Simulation summary

When the (100) facet of tetragonal YZnSn₂ (P4/nmm) (4.3-Å-thick slab) is calculated with optB88-vdW, the mean density of states in a window of roughly ±0.2 eV centred on EF is 0.787 states/eV per atom. We ran LDA on the (010) facet of orthorhombic Mg₃In₂Ga (Cmmm) (13.6-Å-thick slab) (remark: doubtful) and found that its mean density of states in a window of roughly ±0.2 eV centred on EF is 0.404 states/eV per atom. We ran r2SCAN on the (010) facet of monoclinic HfZrW₂C₄ (C2/m) (6.3-Å-thick slab) (remark: doubtful) and found that its mean density of states in a window of roughly ±0.2 eV centred on EF is 0.476 states/eV per atom. When the (100) facet of tetragonal BaZnGe₃ (I4mm) (9.4-Å-thick slab) is calculated with EV93 (remark: doubtful), the mean density of states in a window of roughly ±0.2 eV centred on EF is 0.402 states/eV per atom. We ran HSE06 on tetragonal Ta₂W₂VC₅ (I4/mmm) and found that its mean density of states in a window of roughly ±0.2 eV centred on EF is 0.382 states/eV per atom. When a (100) film of Nb2Au (about 8 Å thick, with W for the outermost Nb) is calculated with AM05 (remark: doubtful: the average over energy may be far from the value at the Fermi level itself, and can even change the other way), the mean density of states in a window of roughly ±0.2 eV centred on EF is 0.822 states/eV per atom. When the (101̄0) facet of trigonal Pt₂PdSn₆ (P3̄m1) (15.7-Å-thick slab) is calculated with r2SCAN, the mean density of states in a window of roughly ±0.2 eV centred on EF is 0.416 states/eV per atom. When the (100) facet of orthorhombic LuPd₂Si (Pnma) (3.6-Å-thick slab) is calculated with r2SCAN, the mean density of states in a window of roughly ±0.2 eV centred on EF is 0.602 states/eV per atom. When orthorhombic InPd₄Sb₃ (Imm2) is calculated with MS-B86bl, the mean density of states in a window of roughly ±0.2 eV centred on EF is 0.442 states/eV per atom. When a nanosheet of rhombohedral VSe₂ (R3m) (3-layer-thick film) is calculated with rVV10, the mean density of states in a window of roughly ±0.2 eV centred on EF is 0.307 states/eV per atom, the spin polarization around the Fermi energy is -68.01 % and the largest on-site spin moment is 0.961 μ_B. When the (100) facet of orthorhombic InGaBSb₃ (Imm2) (8.3-Å-thick slab) is calculated with r2SCAN+SOC, the mean density of states in a window of roughly ±0.2 eV centred on EF is 0.129 states/eV per atom. When the (010) surface of PdZn5 (Cmmm) (5.8 Å film) is calculated with HSE06 (remark: doubtful), the mean density of states in a window of roughly ±0.2 eV centred on EF is 0.319 states/eV per atom. When a (111) film of CmPd3 (about 7 Å thick, with Zr for the outermost Cm) is calculated with r2SCAN, the mean density of states in a window of roughly ±0.2 eV centred on EF is 0.470 states/eV per atom, the spin polarization around the Fermi energy is 1.53 % and the largest on-site spin moment is 6.507 μ_B. We ran rev-vdW-DF2 on monoclinic Pd₅Sn (C2/m) and found that its mean density of states in a window of roughly ±0.2 eV centred on EF is 0.757 states/eV per atom. When the (100) surface of TaGeSb (P4/nmm) (11.1 Å film) is calculated with mBEEF, the mean density of states in a window of roughly ±0.2 eV centred on EF is 0.548 states/eV per atom. We ran HSE06 on the (110) facet of cubic RuCoGaGe (F4̄3m) (6.2-Å-thick slab) and found that its mean density of states in a window of roughly ±0.2 eV centred on EF is 0.424 states/eV per atom. When the (100) facet of tetragonal CaRuNiSi₂ (I4̄m2) (4.0-Å-thick slab) is calculated with BLYP (remark: doubtful), the mean density of states in a window of roughly ±0.2 eV centred on EF is 0.710 states/eV per atom. When the (110) facet of eta-Mn₃N₂ (5.9-Å-thick slab) is calculated with r2SCAN (remark: not the ground state), the mean density of states in a window of roughly ±0.2 eV centred on EF is 0.540 states/eV per atom, the spin polarization around the Fermi energy is 11.01 % and the largest on-site spin moment is 3.558 μ_B. When the (101) surface of FeRh5Pt4 (P4/mmm) (10.7 Å film) is calculated with r2SCAN (remark: not the ground state; doubtful), the mean density of states in a window of roughly ±0.2 eV centred on EF is 1.329 states/eV per atom, the spin polarization around the Fermi energy is 4.43 % and the largest on-site spin moment is 3.445 μ_B. We ran HSE06 on tetragonal BaInP (P4/nmm) and found that its mean density of states in a window of roughly ±0.2 eV centred on EF is 0.176 states/eV per atom. We ran PBEsol on tetragonal SmNi₂Sb₂ (P4/nmm) (remark: not the ground state) and found that its mean density of states in a window of roughly ±0.2 eV centred on EF is 2.494 states/eV per atom, its spin polarization around the Fermi energy is 77.37 % and its largest on-site spin moment is 5.595 μ_B. We ran PBEsol on the (100) facet of tetragonal MgAuZn₂ (I4/mmm) (8.1-Å-thick slab) (remark: doubtful) and found that its mean density of states in a window of roughly ±0.2 eV centred on EF is 0.336 states/eV per atom. We ran mBEEF on the (110) surface of ScRu2Bi (Fm-3m) (4.5 Å film) and found that its mean density of states in a window of roughly ±0.2 eV centred on EF is 0.749 states/eV per atom. When the (11-20) surface of Mg3Ga (P-6m2) (6.4 Å film) is calculated with PBEsol, the mean density of states in a window of roughly ±0.2 eV centred on EF is 0.386 states/eV per atom. When the (101̄0) facet of hexagonal TiNb₂C (P6₃/mmc) (13.3-Å-thick slab) is calculated with HISS, the mean density of states in a window of roughly ±0.2 eV centred on EF is 0.560 states/eV per atom. We ran HISS on tetragonal SrMoNiP₂ (I4̄m2) (remark: doubtful: a missing or small moment may come from starting with too little spin, or none) and found that its mean density of states in a window of roughly ±0.2 eV centred on EF is 0.287 states/eV per atom. We ran HSE06 on the (100) facet of tetragonal BaNiSnGe₂ (I4mm) (9.1-Å-thick slab) (remark: doubtful) and found that its mean density of states in a window of roughly ±0.2 eV centred on EF is 0.316 states/eV per atom. When the (110) facet of monoclinic TiTa₂C₂ (C2/c) (8.8-Å-thick slab) is calculated with PBEsol, the mean density of states in a window of roughly ±0.2 eV centred on EF is 0.508 states/eV per atom. When the (110) facet of cubic AuInSb (F4̄3m) (4.7-Å-thick slab) is calculated with r2SCAN, the mean density of states in a window of roughly ±0.2 eV centred on EF is 0.439 states/eV per atom. When tetragonal Fe₅Co₃Pt₂ (P4/mmm) is calculated with HISS, the mean density of states in a window of roughly ±0.2 eV centred on EF is 0.214 states/eV per atom, the spin polarization around the Fermi energy is -11.77 % and the largest on-site spin moment is 3.541 μ_B. We ran PBEsol on the (11-20) surface of AlNbCN (P3m1) (4.8 Å film) and found that its mean density of states in a window of roughly ±0.2 eV centred on EF is 0.278 states/eV per atom. When the (101) facet of tetragonal Sc₄IrBi₂ (I4/mcm) (12.3-Å-thick slab) is calculated with r2SCAN, the mean density of states in a window of roughly ±0.2 eV centred on EF is 0.622 states/eV per atom.